Compound	Space group	Case	Functional	Remark	Result
LuFe4Cu3O12	Im-3	neutral Fe vacancy, 40-atom cell	SOGGA	-	average DOS within approximately ±0.4 eV of the Fermi level 0.425 states/eV per atom; DOS spin polarization near EF -20.86 %; net spin magnetic moment per cell 18.75 μ_B; maximum local spin moment 3.145 μ_B
MnPd4Ni4	I4/mmm	-	r²SCAN	-	average DOS within approximately ±0.4 eV of the Fermi level 0.772 states/eV per atom; DOS spin polarization near EF -60.49 %; maximum local spin moment 3.881 μ_B
Zr2Ti3RuN6	C2/m	carbon substituting for nitrogen (CN) (site 1 of 2), 16.7% C doping	mBEEF	-	average DOS within approximately ±0.4 eV of the Fermi level 0.502 states/eV per atom
MgY4Ga3	P4/mmm	neutral Y-on-Ga antisite (site 1 of 3), 32-atom cell	LDA	-	average DOS within approximately ±0.4 eV of the Fermi level 0.848 states/eV per atom
Y8CuSe7	I4/mmm	-	r²SCAN	-	average DOS within approximately ±0.4 eV of the Fermi level 0.427 states/eV per atom
Ti5MoSi2	P-4m2	-	EV93	-	average DOS within approximately ±0.4 eV of the Fermi level 1.303 states/eV per atom
Ca2Zn3Ga4Al	P-4m2	-	r2SCAN+SOC	-	average DOS within approximately ±0.4 eV of the Fermi level 0.272 states/eV per atom
TaMo5W3	Imm2	-	LDA	-	average DOS within approximately ±0.4 eV of the Fermi level 0.501 states/eV per atom
Zr4GaGe7	C2	-	GGA-PBEsol	-	average DOS within approximately ±0.4 eV of the Fermi level 0.236 states/eV per atom
Sc2Ge3Te6	Cm	As substituting for Te (site 3 of 6), 1 in 18	LDA	-	average DOS within approximately ±0.4 eV of the Fermi level 0.190 states/eV per atom
SrNiGa3	I4mm	silicon substituting for gallium (SiGa) (6-fold site), 16.7% Si doping	r2SCAN+rVV10	-	average DOS within approximately ±0.4 eV of the Fermi level 0.435 states/eV per atom
Ti4O5	I4/m	indium substituting for titanium (InTi), on 1 of 16 sublattice sites	HISS	-	average DOS within approximately ±0.4 eV of the Fermi level 0.137 states/eV per atom
Ba2Cd	I4/mmm	indium substituting for cadmium (InCd), on 1 of 9 sublattice sites	r²SCAN	-	average DOS within approximately ±0.4 eV of the Fermi level 0.940 states/eV per atom
MgIrCuAl	F-43m	ruthenium substituting for iridium (RuIr), on 1 of 8 sublattice sites	r2SCAN-L	doubtful	average DOS within approximately ±0.4 eV of the Fermi level 0.372 states/eV per atom
TaRuRh2	P4/mmm	neutral ruthenium-on-tantalum antisite defect (RuTa), 32-atom simulation cell	r²SCAN	-	average DOS within approximately ±0.4 eV of the Fermi level 0.746 states/eV per atom
RhZn7	Fm-3m	neutral missing zinc atom (VZn) (next to 12 Zn), 32-atom simulation cell	HISS	-	average DOS within approximately ±0.4 eV of the Fermi level 0.278 states/eV per atom